Calculated properties

With HSE03, we obtain for Mg2LaCu2 (I4/mmm) (on the lattice of Mg2LaPt2) a D(E) averaged from about 0.2 eV below to about 0.2 eV above E_F of 0.622 states/eV per atom.

With optB86b-vdW, we obtain for tetragonal RuFeCaGe2 (I-4m2, no. 119) a formation energy from the elements of -0.41 eV/atom.